Calculated properties

At the RPBE//rev-vdW-DF2 level, the reaction CH3CHCHC* → CH2CHCHC* + H* on Co(0001) (remark: not checked against measurements) shows a reaction energy with each species adsorbed separately of -0.06 eV.
At the PBEsol on HSE06 geometries level, the Ba-W pair (BaHf–WHf) in monoclinic hafnium oxide (space group #14) (charge -1, spin 1/2, about C1 symmetry, nucleus: Hf with 7 O at 2.06 to 2.23 Å, 3.85 Å from the atom with the most spin) (remark: hardly checked against measurements for such a metal; the isotropic part lacks core polarization) shows an isotropic component of the ¹⁷⁷Hf hyperfine tensor of 19.7 MHz and a ¹⁷⁷Hf anisotropic hyperfine parameter b (A∥ = a + 2b) of 1.23 MHz.
According to ωB97M-V//ωB97X-D3(BJ), the vapor-phase reaction of Si(CH3)4 with SiH3N(CH3)2 to form Si(CH3)3(N(CH3)2) and SiH3CH3 (remark: not checked against measurements) has a H(products) − H(reactants) at 298 K of -7.4 kJ/mol, a molar Gibbs energy change on reaction at 100 °C and a pressure of 1 bar of -8.8 kJ/mol, a molar Gibbs energy change on reaction at 200 °C and a pressure of 1 bar of -8.8 kJ/mol, a molar Gibbs energy change on reaction at 300 °C and a pressure of 1 bar of -8.7 kJ/mol and a molar Gibbs energy change on reaction at 400 °C and a pressure of 1 bar of -8.5 kJ/mol.
At the DD-r2SCAN level, a B dopant on a Mg site (BMg) in magnesium oxide (spin state with total moment 0 μB for defect charge +1 and 1 μB for defect charge 0) (remark: from an extrapolated curve; such barriers missed their lab check, and real ones can be far lower) shows a height of the crossing point above the initial-state minimum in the configuration coordinate diagram, electron capture at q = +1 of 0.01 eV and an activation barrier for capture of an electron at charge +1, Marcus model of 0.01 eV.
At the rev-vdW-DF2 level, the band of the Si-O stretch of O bonded to Hf and Si (mixed with the Hf-O stretch of O bonded to Hf and Si; one mode per cell) at the reacting site before the step O-HfBr3* + H2O → O-HfBr2(OH)* + HBr (earlier: HfBr4 binds at O-H and loses Br as HBr) on alpha-cristobalite SiO2 (101) surface carrying 4.9 × 10¹⁴ single silanols/cm² (1.6 nm² supercell) (remark: not checked against measurements) shows a per-cell infrared absorption intensity for light polarized normal to the surface of 380 km/mol.
At the DFT (r2SCAN) level, a Si dopant on an O site (SiO) in cubic scandium oxide shows an unpaired electron count at charge +6 of 0.0, an unpaired electron count at charge +4 of 0.0, an unpaired electron count at charge +3 of 1, an unpaired electron count at charge 0 of 0.0, an unpaired electron count at charge -1 of 1 and an unpaired electron count at charge -2 of 0.0.
According to a collision-limit estimate on CCSD(T)//PBE0-D3(BJ) with Lindemann falloff, the gas-phase reaction Al(CH3)Cl2 → Al(CH3)Cl + Cl (remark: not checked against measurements) has a common logarithm of an upper bound to k in s⁻¹ at 300 °C, N2 bath gas at 100 Pa of -28.2.
At the DFT (LDA) level, monolayer In2Se2Te in the α-In2Se3 structure with atomic sequence Se–In–Te–In–Se from bottom to top (in a form with sixfold metals and the middle anion off-centre, on the polar form's lattice) (remark: not checked against measurements; rough, as the gap is nearly or fully closed; the gap closes away from the polar form, so it's sensitive to the k-mesh) shows a total energy minus that of the polar structure of -95.53 meV per 5-atom cell.
At the PBE0-D3(BJ)//ωB97X-D3(BJ) level, the gas-phase reaction HfCpCl3 + Si(NH2)(OSiH3)3 → Hf(NHSi(OSiH3)3)CpCl2 + HCl (second reactant: a molecular model of an amino group on oxide; surface modeled: silicon oxynitride) (remark: not checked against measurements; the saddle lies below the separated products; another of the model's groups binds in the highest saddle, which may lie too low) shows an activation enthalpy at 298 K relative to the separated reactants on the singlet surface of 27.3 kJ/mol.
According to PBEsol on HSE06 geometries, the C-Ge pair (CAl–GeAl) in α-alumina (charge +1, spin 1/2, about C3 symmetry, nucleus: Al with 6 O at 1.82 to 2.16 Å, 2.99 Å from the atom with the most spin, mean of 3 alike) has a ²⁷Al quadrupolar coupling constant of 4.85 MHz and a net spin within the atom's Voronoi cell of 0.004 electrons.
At the r2SCAN on HSE06 geometries level, a Pd dopant on a Si site (PdSi) in beta-silicon nitride (charge -3, spin 1/2, about C1 symmetry, nucleus: N with 3 Si at 1.72 to 1.77 Å, 3.14 Å from the atom with the most spin) (remark: in a test radical the isotropic part was over 25% off the all-electron value) shows a ¹⁴N Fermi contact hyperfine constant of 5.82 MHz and an axial part b of the ¹⁴N hyperfine interaction (A∥ = a_iso + 2b) of 1.20 MHz.
At the DFT (r2SCAN) level, an O atom (bonded to 2 In, 1 Ga and 1 Zn; 3.97 Å from the defect) at interstitial H (charge -1; as a hydroxyl; nearest metals Ga at 2.5 Å, Ga at 2.6 Å, Ga at 2.6 Å, In at 2.8 Å and In at 2.8 Å) in amorphous In-Ga-Zn oxide (In:Ga:Zn = 3:2:1) (remark: such values missed their lab check; a learned potential made the glass; it may ionize in a larger cell; metals trap two of the electrons, and in HSE06 such forms are almost never as stable as charge +1; includes a lasting rearrangement of the glass; the sign means little, as η is near 1) shows a ¹⁷O quadrupole coupling constant (C_Q) of 2.61 MHz and an EFG asymmetry parameter η of 0.93.
According to r2SCAN+rVV10 with HSE06 band edges, an interstitial Al atom (Al(i)) in ordered GeSe0.25S0.75 (space group #2) (chemically ordered alloy, elemental reservoirs (Δμi = 0 for all species)) (remark: a lower state may be missing; not checked against measurements) has a defect formation energy with EF halfway between the VBM and CBM of 0.57 eV and a ground-state defect charge for EF − EV = Eg/2 of 1 e.
At the rev-vdW-DF2 level, the band of the Al-N stretch of NH2 bonded to Al (mixed with the motion of the slab's own bonds; the lower in wavenumber of 2 such; 5 modes per cell) at the reacting site before the step N-H* + HfCl4 → N-HfCl3* + HCl on AlN(10-10), with one NH2 on each top Al and one H on each top N (0.9 nm² cell) shows an average length of the stretching bonds of 1.844 angstrom.
According to r2SCAN+rVV10//rev-vdW-DF2, HCOOH* → HCO* + OH* on Ru(0001) precovered with 5.9 O atoms/nm² (1.02 nm² surface supercell) (remark: the same calculation in rev-vdW-DF2 missed its lab check on clean surfaces' barriers; the barrier may be too high, as the path starts above the reactants' lowest state) has a transition-state energy relative to the adsorbed reactant of 0.89 eV, an Ea of the reverse step, with the products adsorbed apart as the reference of 0.84 eV and a ΔETS relative to the clean surface (gas-phase reference for both) of 0.47 eV.
According to DFT (r2SCAN), a Zn atom (neighbours O at 1.85, 1.85 and 1.91 Å; nearest metal Zn at 2.96 Å; 2.18 Å from the defect) at an O vacancy (charge +2; the missing O was bonded to 1 Ga and 2 Zn; nearest metals Zn at 1.8 Å, Ga at 1.9 Å, Zn at 2.2 Å, Ga at 3.1 Å and Zn at 3.4 Å) in amorphous GaZnO_x (Ga/Zn = 1/2) (remark: not checked against measurements; a learned potential made the glass; includes a lasting rearrangement of the glass; without the cell's charged background, about 0.2 eV higher per unit of positive charge; with the core hole its sign may differ) has a Zn 1s binding energy shift in the initial-state approximation, relative to the Zn mean in the pristine film of 1.17 eV and a change in the atom's initial-state Zn 1s binding energy on introducing the defect of 1.46 eV.
At the r2SCAN with HSE06 band edges level, an interstitial Ti atom (Ti(i)) in bixbyite lanthanum oxide (remark: a lower state may be missing; an unsure finite-size correction) shows a zero-phonon line (ZPL) for hole capture at q = +3 of 3.04 eV, a Franck–Condon shift for hole capture at charge +3 of 1.06 eV, an average phonon energy for hole capture in charge state +3 of 63 meV, a lower bound to the Huang-Rhys S factor for hole capture at a centre in charge state +3 of 16.8, a classical barrier ΔEb for non-radiative hole capture in the +3 charge state of 0.92 eV and an emission bandwidth at 300 K for hole capture by a center of charge +3 of 0.67 eV.
According to ωB97X-D3(BJ), the gas-phase ligand exchange Ru(MeCp)2 + Al(CH3)3 → Ru(MeCp)(CH3) + Al(MeCp)(CH3)2 has a S(TS) − ΣS(isolated starting reactants) at 298 K and 1 bar for step 1 of 2 on the singlet path of -188.9 J/(mol K) and a ZPE contribution to ΔH‡ referenced to infinitely separated reactants (singlet channel, step 1 of 2) of 3.3 kJ/mol.
At the ωB97X-D3(BJ) level, an intermediate in the gas-phase ligand-exchange reaction ScBr3 + In(CH3)3 → Sc(CH3)Br2 + In(CH3)2Br (singlet spin state, old bonds retained alongside the new) shows a Sc–Br separation for the bond that undergoes scission in the reaction of 2.52 angstrom, a Mayer bond order of the Sc–Br bond broken in the reaction of 0.81, an In–C separation for the bond that undergoes scission in the reaction of 2.34 angstrom, a Mayer bond order of the In–C bond broken in the reaction of 0.41, a r(Sc–C) for the bond made in the reaction of 2.25 angstrom and a Sc–C Mayer BO (bond made in the reaction) of 0.72.
At the DFT (r2SCAN) level, In2O3 (Ia-3) doped with iodine to 4.8×10²⁰ cm⁻³ (1.04% of the oxygen sites) (periodic dopants in the neutral charge state, lattice vectors of the r2SCAN-relaxed undoped host) (remark: not checked against measurements) shows a SOC-induced change in EF − E_CBM (undoped host, rigid-band approximation, same electron concentration) of -0.001 eV.
According to LAK on r2SCAN geometries, a Zn atom (neighbours O at 1.95, 1.96, 1.99 and 2.05 Å; nearest metal Zn at 2.82 Å; 4.84 Å from the defect) at an O vacancy with one H 3.3 Å away (charge 0; as H on metal; the missing O was bonded to 4 Zn; the metals nearest to the vacant site are In at 1.8 Å, Zn at 2.0 Å, Zn at 2.1 Å, In at 2.5 Å and Zn at 3.4 Å) in amorphous InZnO_x (In/Zn = 1/5) (remark: a learned potential made the glass; it may ionize in a larger cell; this form is never the stable one in HSE06) has an integrated s spin density within the atom's PAW sphere of 0.003 electrons, a p spin population ρp inside the atom's PAW sphere of 0.003 electrons and a d-projected spin population within the atomic PAW sphere of 0.002 electrons.
According to RPBE ΔSCF on r2SCAN+rVV10 geometries, a C atom (bonded to 3 H and N; one of 6 alike) of intact adsorbed Al(NMe2)3 on clean Mo(110) surface (θ = 0.89 nm⁻²) (remark: its lab check passed, but had no case like this) has a C 1s BE (vs. EF, one-point calibration to experiment) of 285.61 eV.
At the rev-vdW-DF2 level, the reaction Si3H8* + Cl* → SiH3SiH2SiH2* + HCl* on Si-terminated MnP-type RhSi(011) (axes b < a < c) precovered with 7.6 Cl per nm² (1.58 nm² cell) (remark: this method missed its lab check on clean surfaces' barriers; an adsorbed state may be short-lived; the layer rearranges into a higher form than its reference, and a lower one may exist) shows an energy barrier measured from the isolated adsorbed reactants of 1.00 eV.
According to r2SCAN+rVV10, the reaction Zn-O + NH3 → Zn-NH2 + H-O of one molecule with one Zn-O bond in ZnSnO3 with an amorphous structure (at one 1.96 Å bond picked for a low product, with the attacked Zn bonded to 4 O, and the leaving O to 3 Zn and 1 Sn at angles of 98°, 109° and 148° to the bond, at the transition state) (remark: a learned potential made the glass; other bonds change too; the attacked bond doesn't fully break) has a Bader charge on the attacked Zn atom of 1.31 e, a Bader charge of the leaving oxygen of -1.27 e, a Bader charge on the N atom of the molecule of -1.47 e and an atoms-in-molecules (AIM) net charge of the transferred hydrogen of 0.53 e.
According to rev-vdW-DF2//r2SCAN+rVV10, the reaction GeH3SiH3(g) + H* → GeH3* + SiH4(g) (exchange with a surface group; the molecule's Ge atom gives one of its own H atoms to the leaving group, and takes the surface's) at a surface Ge atom next to Si on H-covered Si(001)-2×1 (2.36 nm² cell) (remark: not checked against measurements) has an intrinsic activation energy (adsorbed state to transition state) of 1.42 eV, a saddle-point energy relative to the reactant asymptote of 1.05 eV, a back-reaction barrier from the surface-bound products of 1.73 eV and an overall kinetic barrier (largest E_later − E_earlier over all pairs of states, counting desorption) of 1.42 eV.
According to r2SCAN+rVV10//rev-vdW-DF2, cyclo[CCCHCH(O)CHCH](ads) + O(ads) → cyclo[CCCHCCH(O)CH](ads) + OH(ads) on Ir(100) (remark: not checked against measurements) has a reaction energy with each species adsorbed separately of 0.91 eV.
At the DFT (r2SCAN) level, O interstitial migration in zirconium diboride (space group #191) (highest saddle point along the three-dimensional migration path, O adjacent to 2 B and 3 Zr) shows an O Bader charge of -1.34 e and a volume of the O atom's Bader basin of 7.8 Å³.
According to DFT (r2SCAN), an O atom (bonded to 2 In and 2 Zn; 3.59 Å from the defect) at an O vacancy holding one H (charge -1; as H on metal; the missing O was bonded to 2 In and 2 Zn; nearest metals In at 1.9 Å, Zn at 2.1 Å, Zn at 2.1 Å, In at 2.2 Å and Zn at 3.5 Å) in amorphous InZnO_x (In/Zn = 1/2) (remark: not checked against measurements; a learned potential made the glass; it may ionize in a larger cell; metals trap two of the electrons, and in HSE06 such forms are almost never as stable as charge +1; without the cell's charged background, about 0.2 eV higher per unit of positive charge; with the core hole its sign may differ) has an O 1s binding energy shift in the initial-state approximation, relative to the O mean in the pristine film of -0.28 eV and a change in the atom's initial-state O 1s binding energy on introducing the defect of 0.02 eV.
According to PBEsol on rescaled r2SCAN geometries, interstitial O in V2AlC (space group P63/mmc) (under 1 bar each of H2O and H2, if no compound forms) (remark: not checked against measurements; beyond the dilute limit, so only a formal value) has a log10 of the oxygen solubility (atoms per host atom) at 100 °C of 6.9, a log10 of the oxygen solubility (atoms per host atom) at 400 °C of 2.6 and a log10 of the oxygen solubility (atoms per host atom) at 800 °C of 0.7.
According to TASK, V_O defect in the interface region of a-HfO2 on a-SiO2 (1.5 angstroms inside the SiO2 (amorphous) from interface 1) (remark: one site in one model; the same calculation in HSE06 missed its lab check) has a thermodynamic charge-state transition energy (+2/0) measured from the valence band top of amorphous HfO2 of 2.91 eV.
According to DFT (r2SCAN), Ti-site Re at the energy barrier top for 1/3[-12-10] shear on (10-10) in titanium (space group #194) (remark: this method probably overstates the magnetism) has a dNN(Re), site closest to fault plane of 2.514 angstrom and a nearest-neighbor distance of Re far from the fault of 2.631 angstrom.
According to RPBE//r2SCAN+rVV10, the reaction Zr* + 4 F* + 3 Hacnac(g) → Zr vacancy + ZrF(acnac)3(g) + 3 HF(g) (acnac = 4-iminopent-2-en-2-olate) at a top Zr atom (originally bonded to 6 F; already out on the surface, 6.4 Å from its lattice site) on F-covered monoclinic ZrO2(-111), 18.0 F atoms/nm² (surface: rebuilt, cell area: 1.33 nm²) (remark: r2SCAN+rVV10 missed its lab check on which materials etch; the last uptake includes an O atom's return to its site; the surface has many rebuilt forms, and lower ones may exist; the surface is metastable, as it has a lower form) has an overall ΔE per removed atom of 2.56 eV.